Relaxed structures from a DFT study of Fe on Si's site at the C core of the Lomer edge dislocation in SiC (F-43m)

They can include metastable forms and reference structures, such as a clean host or a free molecule. Learned potentials proposed many of the starting structures, and made any amorphous part.

The defect in the dipole's cell (C280FeSi279, charge -2, net moment 4 μB), relaxed in r2SCAN:
560
Lattice="15.3561 -15.482 -1.5404 15.3562 15.482 1.5401 0 0 12.3218" pbc="T T T"
Si 15.31 -13.819 -0.001
C 16.97 -12.723 0
C 13.916 -12.648 0.001
Si 15.752 -9.393 0.002
Si 18.832 -9.442 0.001
Si 12.737 -9.321 0
Si 9.729 -9.21 0
C 20.433 -8.355 0.001
C 14.277 -8.264 0.001
C 17.317 -8.302 0.002
C 8.187 -8.195 0.001
C 11.27 -8.207 0.001
Si 6.648 -5.162 0
Si 9.727 -5.162 0
Si 12.737 -5.072 0
Si 15.736 -4.989 0
Si 18.825 -4.949 0
Si 21.967 -4.888 0.004
Si 25.116 -4.885 0.003
C 8.188 -4.177 0
C 5.178 -4.059 0
C 11.198 -4.059 0
C 14.166 -3.907 0
C 17.217 -3.861 0
C 20.34 -3.793 0.001
C 26.749 -3.804 0.005
C 23.53 -3.715 0.009
Si 7.039 -1.039 0
Si 9.339 -1.039 0
Si 4.176 -0.676 0
Si 12.201 -0.677 0
Si 1.121 -0.581 -0.002
Si 15.252 -0.583 0
Si 18.356 -0.518 0
Si 28.721 -0.514 -0.005
Si 21.552 -0.371 -0.003
Si 25.512 -0.39 -0.01
C 15.065 -14.904 1.54
Si 14.073 -11.565 1.54
Si 17.124 -11.631 1.54
C 18.761 -10.561 1.54
C 15.666 -10.487 1.54
C 12.676 -10.374 1.54
Si 8.187 -7.184 1.541
Si 11.273 -7.187 1.54
Si 14.289 -7.196 1.541
Si 17.33 -7.19 1.541
Si 20.436 -7.205 1.542
Si 23.543 -7.209 1.541
C 6.64 -6.176 1.541
C 9.734 -6.176 1.54
C 12.778 -6.118 1.54
C 15.789 -6.083 1.541
C 18.869 -6.075 1.541
C 21.985 -6.045 1.543
Si 8.188 -3.174 1.54
Si 5.249 -3.016 1.54
Si 11.127 -3.016 1.54
Si 14.044 -2.821 1.541
Si 17.099 -2.758 1.541
Si 20.259 -2.667 1.54
Si 26.823 -2.67 1.539
Si 23.544 -2.546 1.54
C 6.772 -2.049 1.54
C 9.604 -2.049 1.54
C 3.929 -1.758 1.54
C 12.447 -1.759 1.54
C 15.467 -1.671 1.54
C 18.562 -1.613 1.541
C 28.524 -1.611 1.539
C 21.772 -1.483 1.541
Si 6.236 1.436 1.54
Si 10.143 1.434 1.54
Si 3.047 1.599 1.54
Si 13.328 1.597 1.54
Si 16.416 1.661 1.54
Si 19.436 1.757 1.54
Si 27.645 1.754 1.535
Si 22.253 2.083 1.54
Si 24.831 2.078 1.538
C 8.187 2.409 1.54
C 4.781 2.655 1.54
C 11.596 2.655 1.539
C 14.761 2.758 1.539
C 17.813 2.831 1.54
C 20.699 3.049 1.542
C 26.384 3.047 1.541
C 23.543 3.32 1.542
Si 6.624 5.944 1.541
Si 9.752 5.943 1.54
Si 12.9 6.039 1.54
Si 15.979 6.085 1.54
Si 18.99 6.163 1.541
Si 22.001 6.273 1.541
C 8.187 7.107 1.54
C 11.298 7.127 1.54
C 14.415 7.178 1.54
C 17.451 7.22 1.541
C 20.459 7.275 1.541
Si 18.994 10.411 1.54
Si 12.904 10.531 1.542
Si 15.993 10.495 1.54
C 14.513 11.623 1.539
C 17.566 11.576 1.54
C 25.311 -1.485 1.553
Si 15.311 -13.819 3.082
C 16.97 -12.723 3.081
C 13.917 -12.648 3.08
Si 15.752 -9.394 3.079
Si 18.831 -9.443 3.08
Si 12.737 -9.321 3.081
Si 9.729 -9.21 3.081
C 20.432 -8.357 3.08
C 14.277 -8.264 3.08
C 17.317 -8.303 3.08
C 8.187 -8.195 3.08
C 11.27 -8.207 3.08
Si 6.648 -5.162 3.081
Si 9.727 -5.162 3.081
Si 12.737 -5.072 3.081
Si 15.736 -4.989 3.081
Si 18.825 -4.95 3.081
Si 21.967 -4.888 3.081
Si 25.118 -4.887 3.08
C 8.187 -4.177 3.081
C 5.177 -4.059 3.081
C 11.197 -4.059 3.081
C 14.166 -3.907 3.081
C 17.217 -3.861 3.081
C 20.341 -3.794 3.081
C 26.745 -3.796 3.08
C 23.541 -3.702 3.081
Si 7.038 -1.039 3.08
Si 9.339 -1.038 3.08
Si 4.175 -0.676 3.081
Si 12.201 -0.677 3.08
Si 1.12 -0.582 3.081
Si 15.253 -0.583 3.081
Si 18.357 -0.518 3.081
Si 28.724 -0.517 3.081
Si 21.552 -0.371 3.081
Si 25.531 -0.372 3.081
C 5.897 0.376 3.081
C 10.48 0.376 3.08
C 2.798 0.516 3.081
C 13.578 0.515 3.08
C 16.665 0.576 3.08
C 19.759 0.674 3.081
C 27.324 0.675 3.081
C 22.723 1.067 3.081
C 24.361 1.067 3.081
Si 8.188 3.579 3.08
Si 4.908 3.762 3.081
Si 11.467 3.762 3.079
Si 14.606 3.851 3.08
Si 17.655 3.917 3.08
Si 20.607 4.098 3.081
Si 26.477 4.096 3.081
Si 23.543 4.283 3.081
C 6.596 4.781 3.08
C 9.778 4.78 3.08
C 12.97 4.921 3.079
C 16.065 4.993 3.08
C 19.051 5.109 3.081
C 22.012 5.269 3.081
C 25.073 5.269 3.081
Si 11.294 8.277 3.081
Si 14.403 8.289 3.081
Si 17.44 8.288 3.08
Si 20.457 8.295 3.081
C 9.742 9.438 3.082
C 12.864 9.402 3.082
C 15.941 9.401 3.08
C 18.952 9.365 3.081
Si 14.627 12.725 3.079
Si 17.687 12.662 3.08
C 16.265 13.813 3.08
C 15.068 -14.901 4.623
Si 14.083 -11.556 4.617
Si 17.128 -11.628 4.62
C 18.764 -10.56 4.621
C 15.672 -10.481 4.617
C 12.676 -10.375 4.62
Si 8.187 -7.185 4.621
Si 11.273 -7.189 4.621
Si 14.289 -7.197 4.621
Si 17.329 -7.191 4.621
Si 20.436 -7.205 4.62
Si 23.543 -7.209 4.62
C 6.64 -6.177 4.621
C 9.734 -6.177 4.621
C 12.778 -6.119 4.621
C 15.789 -6.083 4.621
C 18.869 -6.076 4.621
C 21.985 -6.045 4.619
Si 8.188 -3.174 4.621
Si 5.249 -3.016 4.621
Si 11.127 -3.016 4.621
Si 14.044 -2.821 4.621
Si 17.099 -2.758 4.622
Si 20.259 -2.667 4.622
Si 26.823 -2.67 4.622
Si 23.544 -2.546 4.622
C 6.772 -2.049 4.621
C 9.604 -2.049 4.621
C 3.929 -1.758 4.621
C 12.447 -1.759 4.621
C 15.467 -1.671 4.621
C 18.562 -1.613 4.621
C 28.523 -1.611 4.622
C 21.772 -1.483 4.621
C 25.311 -1.484 4.608
Si 6.236 1.436 4.621
Si 10.143 1.434 4.62
Si 3.047 1.599 4.621
Si 13.328 1.597 4.62
Si 16.416 1.661 4.621
Si 19.436 1.757 4.622
Si 27.645 1.754 4.626
Si 22.253 2.083 4.622
Si 24.831 2.078 4.623
C 8.188 2.409 4.62
C 4.781 2.655 4.621
C 11.596 2.655 4.62
C 14.761 2.758 4.62
C 17.813 2.831 4.62
C 20.699 3.049 4.62
C 26.384 3.047 4.621
C 23.543 3.32 4.62
Si 6.623 5.943 4.621
Si 9.752 5.942 4.62
Si 12.901 6.037 4.62
Si 15.98 6.084 4.62
Si 18.99 6.163 4.62
Si 22.001 6.273 4.621
C 8.187 7.105 4.62
C 11.298 7.125 4.62
C 14.417 7.175 4.62
C 17.452 7.219 4.62
C 20.459 7.275 4.62
Si 18.994 10.411 4.621
Si 12.905 10.531 4.621
Si 15.994 10.495 4.621
C 14.513 11.623 4.621
C 17.565 11.577 4.621
Si 15.322 -13.812 6.162
C 16.98 -12.719 6.16
C 13.939 -12.627 6.15
Si 15.753 -9.394 6.16
Si 18.833 -9.441 6.161
Si 12.738 -9.323 6.161
Si 9.728 -9.213 6.162
C 20.434 -8.355 6.161
C 14.277 -8.265 6.161
C 17.318 -8.303 6.161
C 8.187 -8.196 6.161
C 11.27 -8.209 6.161
Si 6.649 -5.162 6.161
Si 9.727 -5.162 6.161
Si 12.737 -5.072 6.161
Si 15.736 -4.989 6.161
Si 18.825 -4.949 6.162
Si 21.967 -4.889 6.157
Si 25.117 -4.886 6.158
C 8.188 -4.177 6.161
C 5.178 -4.059 6.161
C 11.198 -4.059 6.161
C 14.166 -3.907 6.161
C 17.217 -3.861 6.161
C 20.34 -3.794 6.161
C 26.749 -3.804 6.156
C 23.53 -3.715 6.153
Si 7.039 -1.039 6.161
Si 9.339 -1.039 6.161
Si 4.176 -0.676 6.162
Si 12.201 -0.676 6.161
Si 1.121 -0.581 6.163
Si 15.252 -0.583 6.161
Si 18.357 -0.518 6.162
Si 28.722 -0.514 6.167
Si 21.552 -0.371 6.165
Si 25.512 -0.39 6.171
C 5.899 0.377 6.161
C 10.48 0.376 6.16
C 2.8 0.516 6.162
C 13.578 0.515 6.16
C 16.664 0.577 6.161
C 19.757 0.675 6.161
C 27.327 0.679 6.166
C 22.72 1.068 6.161
C 24.356 1.062 6.156
Si 8.189 3.579 6.161
Si 4.91 3.763 6.161
Si 11.467 3.762 6.16
Si 14.606 3.851 6.16
Si 17.654 3.918 6.161
Si 20.604 4.101 6.159
Si 26.475 4.092 6.165
Si 23.544 4.283 6.16
C 6.598 4.781 6.161
C 9.778 4.78 6.16
C 12.97 4.921 6.16
C 16.064 4.994 6.16
C 19.049 5.111 6.159
C 22.012 5.27 6.16
C 25.074 5.269 6.16
Si 11.294 8.277 6.16
Si 14.403 8.289 6.16
Si 17.44 8.287 6.161
Si 20.457 8.294 6.161
C 9.742 9.438 6.159
C 12.864 9.402 6.159
C 15.941 9.401 6.161
C 18.953 9.364 6.161
Si 14.627 12.725 6.162
Si 17.687 12.662 6.161
C 16.265 13.813 6.162
C 25.258 -1.561 7.618
C 15.101 -14.896 7.702
Si 14.084 -11.557 7.701
Si 17.13 -11.627 7.701
C 18.766 -10.559 7.702
C 15.673 -10.482 7.702
C 12.677 -10.376 7.701
Si 8.187 -7.186 7.701
Si 11.273 -7.189 7.701
Si 14.289 -7.197 7.701
Si 17.33 -7.19 7.702
Si 20.438 -7.202 7.702
Si 23.543 -7.207 7.701
C 6.64 -6.177 7.701
C 9.734 -6.177 7.701
C 12.778 -6.119 7.701
C 15.789 -6.083 7.702
C 18.87 -6.076 7.702
C 21.988 -6.041 7.701
Si 8.189 -3.175 7.701
Si 5.25 -3.016 7.701
Si 11.127 -3.017 7.701
Si 14.044 -2.821 7.701
Si 17.099 -2.757 7.702
Si 20.262 -2.664 7.703
Si 26.796 -2.659 7.702
Si 23.56 -2.544 7.689
C 6.772 -2.05 7.701
C 9.605 -2.05 7.701
C 3.931 -1.759 7.701
C 12.447 -1.759 7.701
C 15.467 -1.671 7.701
C 18.561 -1.613 7.702
C 28.519 -1.606 7.703
C 21.772 -1.481 7.702
Si 6.24 1.437 7.701
Si 10.143 1.435 7.701
Si 3.054 1.601 7.702
Si 13.327 1.597 7.701
Si 16.414 1.662 7.701
Si 19.433 1.759 7.702
Si 27.679 1.778 7.706
Si 22.245 2.093 7.697
Si 24.831 2.054 7.712
C 8.189 2.409 7.701
C 4.786 2.656 7.701
C 11.595 2.655 7.7
C 14.76 2.758 7.7
C 17.81 2.832 7.701
C 26.383 3.042 7.701
C 20.691 3.055 7.697
C 23.546 3.319 7.694
Si 6.624 5.944 7.701
Si 9.752 5.943 7.701
Si 12.9 6.039 7.701
Si 15.979 6.085 7.701
Si 18.99 6.162 7.701
Si 22.002 6.27 7.702
C 8.188 7.107 7.701
C 11.298 7.127 7.701
C 14.415 7.178 7.701
C 17.452 7.219 7.701
C 20.46 7.274 7.702
Si 18.994 10.41 7.701
Si 12.905 10.531 7.699
Si 15.994 10.495 7.702
C 14.513 11.623 7.702
C 17.566 11.576 7.701
Si 15.322 -13.812 9.24
C 16.98 -12.719 9.242
Si 15.753 -9.394 9.243
Si 18.833 -9.441 9.242
Si 12.738 -9.323 9.241
Si 9.728 -9.213 9.241
C 20.434 -8.354 9.242
C 14.277 -8.265 9.242
C 17.318 -8.302 9.242
C 8.187 -8.196 9.242
C 11.27 -8.209 9.241
Si 6.649 -5.162 9.241
Si 9.727 -5.162 9.241
Si 12.737 -5.072 9.241
Si 15.736 -4.989 9.242
Si 18.827 -4.948 9.242
Si 21.972 -4.88 9.242
Si 25.114 -4.881 9.241
C 8.188 -4.177 9.241
C 5.178 -4.059 9.242
C 11.198 -4.059 9.241
C 14.166 -3.907 9.242
C 17.217 -3.861 9.242
C 20.341 -3.793 9.242
C 26.737 -3.795 9.241
C 23.54 -3.701 9.242
Si 7.041 -1.04 9.241
Si 9.34 -1.039 9.241
Si 4.184 -0.676 9.242
Si 12.201 -0.677 9.241
Si 1.137 -0.579 9.242
Si 15.251 -0.583 9.242
Si 18.354 -0.517 9.242
Si 28.739 -0.495 9.241
Si 21.549 -0.366 9.242
Fe 25.619 -0.37 9.242
C 5.904 0.377 9.242
C 10.48 0.376 9.241
C 2.813 0.518 9.242
C 13.577 0.515 9.241
C 16.661 0.577 9.241
C 19.752 0.677 9.242
C 27.456 0.772 9.241
C 22.691 1.093 9.242
C 24.284 1.093 9.242
Si 8.189 3.58 9.241
Si 4.912 3.763 9.242
Si 11.467 3.763 9.241
Si 14.605 3.851 9.241
Si 17.653 3.918 9.241
Si 20.605 4.098 9.242
Si 26.476 4.089 9.241
Si 23.545 4.273 9.242
C 6.599 4.782 9.242
C 9.778 4.781 9.241
C 12.969 4.921 9.241
C 16.064 4.994 9.241
C 19.05 5.11 9.242
C 22.014 5.265 9.242
C 25.073 5.265 9.242
Si 11.292 8.28 9.241
Si 14.401 8.291 9.241
Si 17.44 8.287 9.242
Si 20.457 8.294 9.242
C 9.741 9.441 9.241
C 12.862 9.406 9.242
C 15.941 9.401 9.242
C 18.952 9.364 9.242
Si 14.622 12.73 9.243
Si 17.687 12.662 9.242
C 16.267 13.813 9.242
C 13.939 -12.627 9.253
C 15.068 -14.901 10.78
Si 14.083 -11.556 10.785
Si 17.128 -11.628 10.783
C 18.764 -10.559 10.783
C 15.672 -10.481 10.786
C 12.676 -10.375 10.783
Si 8.187 -7.185 10.781
Si 11.273 -7.189 10.781
Si 14.289 -7.196 10.782
Si 17.33 -7.19 10.783
Si 20.438 -7.202 10.782
Si 23.543 -7.206 10.782
C 6.64 -6.177 10.782
C 9.734 -6.177 10.782
C 12.778 -6.119 10.782
C 15.789 -6.083 10.782
C 18.869 -6.075 10.782
C 21.988 -6.041 10.782
Si 8.189 -3.175 10.782
Si 5.25 -3.016 10.782
Si 11.127 -3.017 10.782
Si 14.044 -2.821 10.782
Si 17.099 -2.757 10.782
Si 20.261 -2.664 10.782
Si 26.796 -2.659 10.781
Si 23.56 -2.543 10.794
C 6.772 -2.05 10.782
C 9.605 -2.05 10.782
C 3.931 -1.759 10.782
C 12.447 -1.759 10.781
C 15.467 -1.671 10.782
C 18.561 -1.613 10.782
C 28.519 -1.606 10.779
C 21.772 -1.481 10.782
Si 6.24 1.437 10.782
Si 10.143 1.435 10.781
Si 3.054 1.601 10.782
Si 13.327 1.597 10.781
Si 16.414 1.662 10.782
Si 19.433 1.759 10.782
Si 27.678 1.778 10.777
Si 22.245 2.093 10.787
Si 24.831 2.055 10.772
C 8.189 2.409 10.782
C 4.786 2.656 10.782
C 11.595 2.655 10.781
C 14.76 2.759 10.781
C 17.81 2.832 10.782
C 26.383 3.042 10.782
C 20.691 3.055 10.787
C 23.546 3.319 10.789
Si 6.625 5.945 10.782
Si 9.752 5.944 10.781
Si 12.899 6.039 10.781
Si 15.979 6.085 10.781
Si 18.99 6.162 10.782
Si 22.002 6.27 10.781
C 8.188 7.108 10.782
C 11.298 7.127 10.781
C 14.415 7.178 10.781
C 17.452 7.219 10.782
C 20.46 7.274 10.782
Si 18.993 10.411 10.782
Si 12.898 10.538 10.781
Si 15.992 10.496 10.782
C 14.511 11.624 10.782
C 17.565 11.576 10.782
C 25.258 -1.562 10.865
C 5.899 0.376 12.322
C 10.48 0.376 12.321
C 2.8 0.516 12.322
C 13.578 0.515 12.321
C 16.664 0.577 12.322
C 19.757 0.675 12.322
C 27.327 0.679 12.317
C 22.72 1.068 12.323
C 24.356 1.062 12.328
Si 8.189 3.579 12.322
Si 4.911 3.763 12.322
Si 11.467 3.763 12.321
Si 14.605 3.851 12.321
Si 17.653 3.918 12.322
Si 20.604 4.101 12.325
Si 26.475 4.092 12.318
Si 23.544 4.283 12.323
C 6.598 4.782 12.322
C 9.778 4.781 12.321
C 12.969 4.921 12.321
C 16.064 4.994 12.322
C 19.049 5.111 12.324
C 22.012 5.27 12.324
C 25.073 5.269 12.323
Si 11.292 8.28 12.322
Si 14.401 8.291 12.321
Si 17.44 8.287 12.322
Si 20.457 8.294 12.322
C 9.74 9.441 12.323
C 12.861 9.406 12.321
C 15.941 9.401 12.321
C 18.952 9.364 12.322
Si 14.622 12.73 12.32
Si 17.687 12.662 12.322
C 16.267 13.813 12.321
